Simulation summary

Formula; Symmetry; Case; Method; Result
β1-Ni₃Si; -; ε_[111] = -1.6%, uniaxial; GFN1-xTB (tight binding); "strain-induced change in total energy 0.382 meV/atom; σ (uniaxial, tension positive) -0.853 GPa"
Ba₄Se₃O; #221; -; DFT (PBEsol); conduction-band effective mass 0.40 mₑ